DFT results

* the gas-phase dissociative electron attachment e⁻ + Ge(NH2) → Ge⁻ + NH2: r²SCAN-D4//ωB97X-D3(BJ) (remark: not checked against measurements) reaction threshold energy from thermochemistry at 0 K 2.17 eV
* gas-phase dissociative electron attachment e⁻ + AlCl3(NHMe2) → AlCl3⁻ + HNMe2: CCSD(T)//ωB97X-D3(BJ) (remark: not checked against measurements) reaction threshold energy from thermochemistry at 0 K 0.56 eV
* the gas-phase dissociative ionization e⁻ + NClBr2 → NBr2 + Cl⁺ + 2 e⁻: PBE0-D3(BJ)//ωB97X-D3(BJ) (remark: not checked against measurements) reaction threshold energy from thermochemistry at 0 K 14.49 eV
* gas-phase dissociative electron attachment e⁻ + Hf(OEt)2 → Hf(OEt) + OEt⁻: B2GP-PLYP-D3(BJ)//ωB97X-D3(BJ) (remark: not checked against measurements) reaction threshold energy from thermochemistry at 0 K 3.69 eV
* the gas-phase dissociative ionization e⁻ + RhCl(PF3)2 → Rh(PF3)2⁺ + Cl + 2 e⁻: B2GP-PLYP-D3(BJ)//ωB97X-D3(BJ) (remark: not checked against measurements) reaction threshold energy from thermochemistry at 0 K 11.26 eV
* electron-attachment-induced cleavage of vapor-phase POI into neutral PI and the atomic oxygen anion: PBE0-D3(BJ)//ωB97X-D3(BJ) (remark: not checked against measurements) reaction threshold energy from thermochemistry at 0 K 4.68 eV
* the gas-phase dissociative electron attachment e⁻ + MoMeF4 → MoMeF3⁻ + F: ωB97M-V//ωB97X-D3(BJ) (remark: not checked against measurements) reaction threshold energy from thermochemistry at 0 K 2.70 eV
* gas-phase dissociative ionization e⁻ + V(O)Me → VMe + O⁺ + 2 e⁻: CCSD(T)//ωB97X-D3(BJ) (remark: not checked against measurements; some of this molecule's thresholds have a large triples correction) reaction threshold energy from thermochemistry at 0 K 20.23 eV